Ag24 Al6 F48 Gd1 In1 (space group No. 2) / r2SCANh (remark: the magnetic order is undecided) / maximum on-site magnetic moment: 6.84 Bohr magnetons / magnetisation μ$_{0M}$: 0.08 T
O5 Sc2 Si1 (space group No. 14), interstitial copper atom / r2SCAN, against HSE06's band edges / donor transition level below the conduction band minimum: 1.26 eV / acceptor level above the VBM: 4.71 eV / trap depth of the deepest defect level, relative to the nearest band edge: 2.05 eV
Ni5MnO6 (space group P-3m1), neutral Ni vacancy / r2SCAN+U / ΔM$_{tot}$ per vacancy: 0.00 Bohr magnetons
B4 Li1 N4 (space group No. 12) / r2SCAN+rVV10 / density: 2.19 g/cm^3 / energy above the convex hull of competing phases: 25 meV/atom / cohesion energy: 6.36 eV atom⁻¹ / density of states at the Fermi energy: 0.04 per eV per atom
Ba1 Se2 (space group No. 15) / HSE06 / calculated band-gap energy: 1.6 eV
Cl4 Hg1 Li2 (space group No. 65) / r2SCAN+rVV10, averaged at 300 K / avg. m$_{h}$*: 1.52 mₑ
rutile ZnF2 (space group P42/mnm) / an optimally tuned hybrid (PBE-based, with a spin-orbit correction) / calculated difference between the minimum direct gap and the fundamental gap with the optimally tuned hybrid functional: 0.05 eV
Mg1 O12 W4 (space group No. 1) / r2SCAN+U / net spin moment: 0.0 μB per atom
Al2 As4 Ge1 Mg1 (space group No. 82) / r2SCAN+rVV10 / G: 36 GPa / modulus of elasticity in tension: 92 GPa
Ba1 Cu1 H4 La1 O1 (space group No. 40) / r²SCAN / calculated direct gap E$_{g}$^dir: 2.31 eV / calculated E$_{gap}$ with SO coupling: 2.30 eV
In4Se3S3 (space group I41md), interstitial Ag / r²SCAN (remark: may include the filling of a band) / single-atom silver binding energy in the host: 0.05 eV
N1 Sc2 Zr1 (space group No. 71), (1 0 5) surface / r²SCAN / vacuum work function: 2.9 eV